{"formula": "a-InGaZnO₄ at a low density of 5.53 g/cm³", "case": "Zn atom (bonded to 5 O; 3.66 Å from the defect) at an O vacancy (charge +2; the missing O was bonded to 2 In and 1 Zn; nearest metals In at 2.2 Å, In at 2.4 Å, Zn at 2.6 Å, Zn at 3.7 Å and Zn at 3.7 Å)", "xc": "r²SCAN", "remark": "such values missed their lab check; a learned potential made the glass; the sign means little, as η is near 1", "C_Q (e²qQ/h) of ⁶⁷Zn [MHz]": 11.2, "η (EFG)": 0.96}